[r²SCAN] ScCrB4 (Pbam): density of states at the Fermi level = 0.042 per eV per atom
[r²SCAN] RbCeCu2P2 (P-3m1): density of states at the Fermi level = 0.28 per eV per atom
[r²SCAN] ScNi4Cd (F-43m): density of states at the Fermi level = 0.62 per eV per atom
[r²SCAN] Ti3WIr2 (P4/mmm): density of states at the Fermi level = 0.59 per eV per atom